Simulation summary

With HSE06, we obtain for Al2C2Hf3Ta [P-6m2, no. 187] a N(E) within ~0.4 eV of E_F of 0.237 states/eV per atom.
Calculations on Mo3NbSSe7 [P3m1, no. 156] (biaxially strained by -0.8% in the (0001) plane) with GFN1-xTB (tight binding) yield a N(E) within ~0.4 eV of E_F of 0.300 states/eV per atom.